Computed values

HSE06 gives (Be, Zr)-codoped w-GaN with Be on 8.33% and Zr on 8.33% of cation sites (fully relaxed, single Ga40Be4Zr4N48 SQS, single domain) (remark: the same calculation in r2SCAN+rVV10 missed its lab check) a piezoelectric charge constant d33 of 4.2 pm/V, a piezoelectric charge constant d31 of -1.9 pm/V, a piezoelectric charge constant d15 of -2.8 pm/V and a substrate-clamped piezoelectric response d33,f along c of 3.00 pm/V.
LAK ΔSCF on r2SCAN geometries predicts that a Ti atom (bonded to 5 N at 2.06 to 2.17 Å and 1 H at 2.09 Å; bonded to the added H; in the electrode's outer plane) at interstitial H (2.0 Å into the amorphous SiO2 from the electrode's outer plane) in a stack of TiN(001)/amorphous SiO2/TiN(001) with an excess of 1.7 O atoms nm⁻² (remark: atoms' shifts narrowly missed their lab check; one small model of the interface) has a XPS binding-energy shift of Ti 2p from the same atom's defect-free value of 0.20 eV.
rev-vdW-DF2 predicts that the reaction CH2CH(CH2)O* + O* → CH2CH(CH)O* + OH* on the Ir(211) surface (remark: this method missed its lab check) has an activation barrier from reactants adsorbed at infinite separation of 1.63 eV.
HSE06 on r2SCAN geometries predicts that a Zn atom (bonded to 4 O; 2.83 Å from the defect) at an O vacancy (charge 0; the missing O was bonded to 1 In, 1 Ga and 2 Zn; nearest metals In at 1.5 Å, Ga at 1.8 Å, Zn at 1.8 Å, Zn at 2.8 Å and Ga at 3.7 Å) in amorphous In-Ga-Zn oxide (In:Ga:Zn = 2:1:1) (remark: such values missed their lab check; a learned potential made the glass) has a ⁶⁷Zn C_Q of -23.2 MHz.
rev-vdW-DF2 gives HCl adsorbed on Si-terminated tetragonal MoSi2(112) precovered with 3.2 Cl per nm² (1.24 nm² cell) a net QTAIM charge on the adsorbate of 0.02 e, an adsorption-induced work function change of -0.10 eV and a largest harmonic frequency of the adsorbed species of 2525 cm-1.
RPBE ΔSCF on r2SCAN+rVV10 geometries predicts that a surface Al atom (bonded to 6 Al, and to N of the adsorbate; 0.3 Å above the adsorbate-free surface's top heavy atom) beside intact adsorbed NH3 on bare Al(111) slab (adsorbate coverage of 0.91 per nm²) (remark: its lab check passed, but had no case like this) has an Al 2p3/2 binding energy (referenced to the Fermi level, calibrated to one measured line) of 73.11 eV and an aluminum 2p3/2 core-electron binding energy shift (ΔCEBE) from the same level in the substrate of 0.47 eV.
r2SCAN with semicore states predicts that an O atom (bonded to 2 In and 1 Ga at 1.84 to 2.11 Å) in amorphous In-Ga oxide (In:Ga = 1:5) (defect-free, quenched sample 1) (remark: such values missed their lab check; a learned potential made the glass) has a ¹⁷O quadrupolar coupling constant C_Q of 5.76 MHz.
PBE0-D3(BJ)//ωB97X-D3(BJ) gives the gas-phase electron-impact dissociative ionization e + CF3CF2CH3 → CH3CF2⁺ + CF3 + 2e (parent molecule: 1,1,1,2,2-pentafluoropropane) a thermochemical threshold at 0 K of 11.61 eV.
transition-state theory on optB88-vdW//r2SCAN+rVV10 predicts that the reaction Hf(NMe2)4 → C8H23HfN4* + H* (by C-H scission; Hf(NMe2)4 = tetrakis(dimethylamido)hafnium) at a full inhibitor layer of trimethylamine (bound by NMe3 → C3H8N* + ½ H2; 3.4 per nm²) on W(110) (clean surface) (at a gas pressure of 10 Pa, in a 1.48 nm² simulation cell) (remark: not checked against measurements; an unconfirmed saddle; the inhibitors move aside, over an unknown barrier; with estimated vibrations) has an Arrhenius activation energy for reaction from the adsorbed state (250 °C) of 0.93 eV, a log10 of the first-order rate constant for reaction of the adsorbed species, in s⁻¹, at 250 °C of -0.4, a lg(k_rev/s⁻¹), T = 250 °C of 11.5 and a log10 of the fraction of impinging molecules that react at 250 °C of -12.3.
B2GP-PLYP-D3(BJ)//ωB97X-D3(BJ) predicts that the gas-phase dissociation BMeF → BMe + F (remark: not checked against measurements) has a dissociation energy at 0 K of 6.05 eV.
rev-vdW-DF2 gives AlH2(N(CH3)2) adsorbed at the Al/Sc-terminated (111) face of Al3Sc (remark: this method missed its lab check on binding energies) a Gibbs adsorption energy within the harmonic approximation at 200 °C and 10 Pa of -0.65 eV, a Gibbs adsorption energy within the harmonic approximation at 300 °C and 10 Pa of -0.37 eV and a Gibbs adsorption energy within the harmonic approximation at 400 °C and 10 Pa of -0.10 eV.
transition-state theory on ωB97M(2)//PBE0-D3(BJ) with Lindemann falloff predicts that the gas-phase reaction SiBr2I2 → SiBr2 + I2 (remark: the same calculation in ωB97M-V missed its lab check on main-group rates) has a log10 of the pressure-dependent rate constant in s⁻¹ at 300 °C and 100 Pa of N2 of -16.3.
RPBE//rev-vdW-DF2 predicts that the reaction Ru(Me-amd)2(CO)* → Ru(Me-amd)2* + CO* on Ru(10-15) (Me-amd: N,N'-dimethylacetamidinate) (remark: an earlier saddle may be higher; the top lies below the separated reactants or products) has an activation energy (E_a) relative to the adsorbed reactant state of -0.11 eV.
r2SCAN+rVV10 gives a shorted capacitor of wurtzite Al0.67Sc0.33N (0001) on Pt(111) and under Al(111) (8 cation planes thick, ordered alloy with zigzag chains of the rarer cation, fcc Pt and fcc Al strained to fit the film, abrupt single-domain model, polarized toward the top interface, planes counted from the interface that the polarization points away from) (remark: not checked against measurements) a layer-projected DOS at the Fermi energy, cation layer 1 of 0.023 per eV per cation, a layer-projected DOS at the Fermi energy, cation layer 2 of 0.0040 per eV per cation, a layer-projected DOS at the Fermi energy, cation layer 3 of 0.00044 per eV per cation, a layer-projected DOS at the Fermi energy, cation layer 4 of 0.00010 per eV per cation, a layer-projected DOS at the Fermi energy, cation layer 5 of 0.00011 per eV per cation and a layer-projected DOS at the Fermi energy, cation layer 6 of 0.00057 per eV per cation.
r2SCAN+rVV10//rev-vdW-DF2 gives SiH3F(ads) → SiH2F(ads) + H(ads) on Ti5Si3(0001) with mixed Si/Ti termination (remark: the same calculation in rev-vdW-DF2 missed its lab check; the saddle has no imaginary mode on a rigid slab; run without spin, with rev-vdW-DF2's change with spin added; the program warned about an electronic state; the barrier may be too low, as DFT didn't follow the whole path; it probably has a faster way to split; the saddle is mainly another motion than the bond's breaking) an E_TS − E(gas-phase reactant) of -2.17 eV.
r2SCAN+rVV10 on rev-vdW-DF2 geometries predicts that an ordered monolayer of the phosphonic acid C12H11O3P (R-PO(OH)2 → RPO3H* + H*, R = biphenyl-4-yl, H* on a surface anion) on TiO2 (anatase, (101) surface, no adsorbates) (remark: not checked against measurements; a small difference, which magnifies errors) has a grafting energy per additional molecule between grafting densities of 2.58 and 3.45 nm⁻² (negative = favourable) of -3.1 eV.
r2SCAN+rVV10 predicts that a ferroelectric Pca2_1 Hf0.5Zr0.5O2(001) film sandwiched between Mo(110) electrodes under short-circuit conditions (8 cation planes thick, ordered alloy, bcc Mo strained to fit the film, abrupt single-domain model, polarization counted from cubic fluorite, with 1/2 H added for each outermost cation at its top interface, at the bottom electrode) (remark: this method missed its lab check; includes any change in the interface's bonding) has an electron barrier with polarization pointing away from the electrode minus that with it pointing toward the electrode of 0.29 eV, an n-type Schottky barrier shift for P away from the electrode relative to P toward it, rescaled to a thick ferroelectric layer of 0.29 eV and a screening length λ_eff of 0.023 Å.
HSE06 on r2SCAN+rVV10 geometries gives an antiparallel bilayer of MgCl2 on H-MoTe2 in AbA CbA stacking (stacking order: bottom → top, anions: uppercase, in-plane lattices: strained to match) (remark: not checked against measurements) a calculated band gap E_g of 1.4 eV.
transition-state theory on r2SCAN on r2SCAN+rVV10 geometries predicts that one Cl2 molecule in amorphous silicon oxycarbide with 9% C and no H (modelled as Si42C10O64) (remark: not checked against measurements; the glass is a bond-switching model; for the intact gas, which may also react with the glass; may be too low, as a cell with no path isn't counted; uncertain by an order of magnitude or more; a real film may be far more permeable; in some cells the top is approximate, as no saddle converged) has a log10 permeability in mol/(m s Pa) at 200 °C (dilute-gas limit, median of 4 cells) of -29.9, a log10 permeability in mol/(m s Pa) at 400 °C (dilute-gas limit, median of 4 cells) of -25.7 and a log10 permeability in mol/(m s Pa) at 900 °C (dilute-gas limit, median of 4 cells) of -21.3.
rev-vdW-DF2 gives SiCl3CH3(a) → CH3(a) + SiCl3(a) on the molybdenum (110) surface (remark: this method missed its lab check; the path may rise further; only an estimate, as no saddle converged; further bonds break past the saddle) an activation energy (E_a) relative to the adsorbed reactant state of 0.12 eV and an E_TS − E(gas-phase reactant) of -0.57 eV.
transition-state theory on r2SCAN+rVV10 predicts that the reaction C4H4N* + H2 → pyrrole + H* at a full inhibitor layer of pyrrole (bound by pyrrole → C4H4N* + ½ H2; 4.0 per nm²) on Cu(111) (clean surface) (at a gas pressure of 10 Pa, in a 1.48 nm² simulation cell) (remark: this method missed its lab check on layers' densities and losses) has a log10 of the desorption rate constant of the gaseous product in s⁻¹ at 250 °C of 7.9 and a log10 of the fraction of impinging molecules that react at 250 °C of -9.7.
r2SCAN on r2SCAN+rVV10 geometries gives 2H-MoS2 (P63/mmc) with Ta on 2% of the Mo sites (3.7×10²⁰ cm⁻³) (bulk layered crystal, periodic array of neutral dopants, at the undoped r2SCAN+rVV10 lattice, no spin-orbit coupling) (remark: the same calculation in HSE06 missed its lab check) a calculated band-gap change ΔE_g for jellium hole doping of the pure host to the same carrier concentration of 0.004 eV, a Drude effective mass of the pure host with as many valence-band holes on a homogeneous negative background of 0.787 m_e and an unscreened intraband plasma energy ħω_p of the undoped host cell charged with an equal number of holes in jellium of 0.804 eV.
LDA predicts that wurtzite Al0.75Sc0.25N with Ga on 16.7% of the cation sites ((0001) film at 0% biaxial strain, one quasi-random Al28Sc12Ga8N48 cell) (remark: the same calculation in HSE06 missed its lab check) has a calculated band gap E_g (counting any defect levels) of 3.4 eV.
r2SCAN on HSE06 geometries gives H_i–V_As in GaAs (charge -1, spin 1/2, about C1 symmetry, nucleus: As with 4 Ga at 2.44 to 2.48 Å, 2.48 Å from the atom with the most spin) (remark: this charge is never the stable one; the isotropic part lacks core polarization; in a test radical the isotropic part was over 25% off the all-electron value) a ⁷⁵As isotropic hfcc of 132 MHz and a ⁷⁵As anisotropic HFCC (A∥ − A_iso)/2 of 16.6 MHz.